Simulation summary

We ran r²SCAN on Sc3Sn (I4/mmm, no. 139) and found that its mean interband ε2 from 800 to 2500 nm is 28. When O3PTl (P-42_1c, no. 114) is calculated with r²SCAN, the elastic constant (C11) is 43.9 GPa, the elastic constant (C12) is 15.0 GPa, the elastic constant (C13) is 19.8 GPa, the elastic constant (C33) is 35.1 GPa, the elastic constant (C44) is 3.1 GPa and the elastic constant (C66) is 14.8 GPa. We ran r²SCAN on AgMnS4Ta (Imma, no. 74) (remark: metallic, and in good metals electrons carry most of the heat) and found that its bulk over shear modulus is 3.53, its longitudinal sound speed is 4.17 km/s, its transverse sound speed is 1.89 km/s, its mean sound speed is 2.13 km/s, its Debye temperature is 232 K and its minimum lattice thermal conductivity is 0.59 W/(m K). When CsF6OsRb (P312, no. 149) is calculated with HSE, the theoretical band gap is 2.30 eV. We ran r²SCAN+rVV10 shifted to the HSE06 gap on C4H14N2O11S2U (C2/c, no. 15) and found that its onset of direct absorption at 1 per μm is 4.34 eV, its theoretical onset above band gap is 0.03 eV, its onset of direct absorption at 10 per μm is 4.51 eV, its direct absorption at 589 nm is 0.00 per μm and its efficiency of an ideal solar cell 0.5 μm thick by direct absorption is 0.0 %. We ran r²SCAN on FeRhSc2 (P4/mmm, no. 123) and found that its mean interband ε2 from 800 to 2500 nm is 33. When Au3Pd4Ti2 (C2/m, no. 12) is calculated with r²SCAN, the field gradient Vzz (Ti) is 1.22 ×10²¹ V/m², the field gradient's asymmetry (Ti) is 0.19, the quadrupole coupling size (Ti) is 7.27 MHz and the highest NQR line (Ti) is 1.55 MHz. When Mg2N4TaZr (P2/m, no. 10) is calculated with r²SCAN, the elastic constant (C11) is 481 GPa, the elastic constant (C12) is 112 GPa, the elastic constant (C13) is 81.5 GPa, the elastic constant (C22) is 467 GPa, the elastic constant (C23) is 88.7 GPa and the elastic constant (C33) is 398 GPa. We ran r²SCAN on Ir3La5MgO16 (P-1, no. 2) and found that its field gradient Vzz (Mg) is 0.61 ×10²¹ V/m², its field gradient's asymmetry (Mg) is 0.82, its quadrupole coupling size (Mg) is 2.92 MHz and its highest NQR line (Mg) is 0.795 MHz. We ran r²SCAN on Mg2VPd9 (P4/mmm) and found that its shear modulus is 54.6 GPa, its Young's modulus is 147 GPa, its Poisson ratio is 0.34, its density is 9.79 g/cm³, its hydrostatic bulk modulus is 155 GPa and its universal anisotropy index is 1.5. When BCoTi (Pnma, no. 62) is calculated with r²SCAN, the resistivity times mean free path along worst axis is 17.6 ×10⁻¹⁶ Ω m². When Ir2LaScZr (I-4m2, no. 119) is calculated with r²SCAN, the colour CIELAB (L*) is 75, the colour CIELAB (a*) is 0.00, the colour CIELAB (b*) is 2 and the colour CIELAB (C*) is 2.